| Formula | Symmetry | System | Theory | Remark | Result |
|---|---|---|---|---|---|
| BaFeCuGa5 intermetallic | C2/m | - | PBEsol | - | volume 18.1 Å³ per atom |
| NiFe | - | (110) film, about 10 Å thick ({110} on the underlying cubic axes), with Mn for the outermost Fe | r2SCAN | - | work function 3.92 eV |
| PtSeTe | C2/m | (010) surface, 9.9 Å film | HSE06 | doubtful: it includes the strain energy of another functional's geometry | surface energy 0.88 J/m² |
| TaRe3S4Te4 | R3m | Sb substituting for S (next to 3 Re), 1 in 16 | HSE06 | - | substitution energy 1.84 eV |
| ordered Mg0.5Cd0.5Se | Cm | - | r2SCAN | - | lattice constant a 14.17 Å; lattice constant b 4.277 Å; lattice constant c 7.381 Å |
| Ti13Ni2 | P-1 | - | AM05 | - | density of states within about 0.4 eV of the Fermi level 1.357 states/eV per atom |
| ordered CdSe0.6Te0.4(010) slab | R3m | 8.8 Å thick | AM05 | - | ionization energy 5.41 eV |
| manganese nickel germanide (MnNiGe) | Cmcm | - | PBEsol | - | lattice constant a 4.008 Å; lattice constant b 6.940 Å; lattice constant c 5.162 Å; density 8.615 g/cm³; mean distance to the nearest neighbour 2.403 Å; mean distance from Ni to its 11 nearest neighbours 2.545 Å |
| indium manganese zirconium sulfide (In2MnZr2S6) | C2/m | Cu_i^{0} center, 33-atom simulation cell, with respect to the elemental phases | HSE06 | not the ground state | formation energy 1.07 eV |
| Co2NiAl5 intermetallic | I4mm | (100) surface plane, 4.0 Å thick | HSE12 | - | density of states within about 0.2 eV of the Fermi level 0.233 states/eV per atom |
| AgBC4N4 | P-43m | - | TPSS | doubtful | hole mass (harmonic mean over directions) 5.109 m_e |
| andalusite (Al2SiO5) | - | Ge_Si center, 1/4 substitution | HSE06 | - | lattice constant a 7.827 Å; lattice constant b 7.937 Å; lattice constant c 5.581 Å; mean distance from the doped site to its 4 nearest neighbours 1.735 Å; change in volume per atom 1.460 % |
| GaAl5N5P | R3 | As_N center (site 2 of 3), 1/10 substitution | r2SCAN | - | lattice constant a 5.744 Å; lattice constant c 16.10 Å; mean distance from the doped site to its 4 nearest neighbours 2.317 Å; change in volume per atom 7.147 % |
| lanthanum iridium tin antimonide (La2Ir4Sn3Sb) | C222 | Gd_La center, 1/6 substitution | PBEsol | - | lattice constant a 6.326 Å; lattice constant b 6.334 Å; lattice constant c 10.68 Å; mean distance from the doped site to its 16 nearest neighbours 3.438 Å; change in volume per atom -0.484 % |
| CaSc4Zn5 intermetallic | P4/mmm | (110) surface plane, 7.1 Å thick | r2SCAN | - | mean distance to the nearest neighbour 2.856 Å; distance between the film's outermost nuclei 5.677 Å; shortest distance between two atoms 2.783 Å |
| CaZnPH | P63mc | - | HISS | - | computed band gap 1.99 eV |
| sodium aluminum fluoride (NaAlF4) | P21/m | - | HSE06 | - | computed widest gap near the Fermi level 9.021 eV; computed gap between filled and empty levels 9.021 eV |
| zirconium vanadium carbide (Zr3V2C5) | R-3m | Va_Zr^{0} center (site 1 of 2), supercell of 40 atoms | PBEsol | - | density of states within about 0.4 eV of the Fermi level 0.399 states/eV per atom |
| Pt3Au2 intermetallic | R-3m | (10-11) surface plane, 9.7 Å thick | EAM (force field) | - | surface energy 1.00 J/m² |
| Mn2Fe4CoNiPd4 | Pmm2 | - | HSE03 | - | magnetic moment 2.07 μB per atom |
| Hf3Pt2PdZnIn2 | Amm2 | - | SevenNet-l3i5 (machine-learned potential) | - | lowest optical phonon at the zone centre (negative if imaginary) 45.23 cm⁻¹ |
| scheelite-type SrMoO4 | I41/a | Zn_Mo center, 1/8 substitution | SOGGA | - | computed widest gap near the Fermi level 2.778 eV; computed gap between filled and empty levels 0.452 eV |
| NaGaGeO4 | I-4 | F_i^{0} center, 35-atom simulation cell, with respect to the elemental phases | r2SCAN | - | formation energy -0.25 eV |
| Cu2HgSiSe4 | Pmn21 | Mo substituting for Cu, 1 in 8 | r2SCAN | - | substitution energy 3.20 eV |
| NiS6F2 | C2/m | O substituting for F, 1 in 8 | B3LYP | - | computed widest gap near the Fermi level 2.530 eV; computed gap between filled and empty levels 2.530 eV; net spin moment of the cell 1 μB; largest spin moment on one atom 0.486 μB |
| BaLaAsSe | R3m | - | HSE06 | - | elastic constant C44 37.12 GPa; Poisson's ratio (Hill average) 0.246; longitudinal speed of sound in a polycrystal 4.115 km/s; transverse speed of sound in a polycrystal 2.389 km/s; elastic Debye temperature 246.3 K |
| NbMo3Se6Te2 | P1 | Bi_Te center (next to 1 Mo and 2 Nb), 1/4 substitution | rev-vdW-DF2 | doubtful: the average over energy may be far from the value at the Fermi level itself, and can even change the other way | density of states within about 0.4 eV of the Fermi level 0.247 states/eV per atom |
| Mg6IrPd2 intermetallic | P-3m1 | - | rev-vdW-DF2 | - | density of states within about 0.4 eV of the Fermi level 0.338 states/eV per atom |
| MgV2O2F6 | C2 | F_i^{0} center, 33-atom simulation cell, with respect to the elemental phases | HSE06 | doubtful: it includes the strain energy of another functional's geometry | formation energy -1.33 eV |
| CaMgSb2 | Pmmn | - | PBEsol | - | bulk modulus 41 GPa |
| Pb5SSe2Te2(100) slab | I4mm | 9.3 Å thick | LDA | - | ionization energy 4.78 eV |
| HP3-SiS2 | - | Cu_Si center, 1/8 substitution | BLYP | - | net spin moment of the cell 0.998 μB; largest spin moment on one atom 0.144 μB |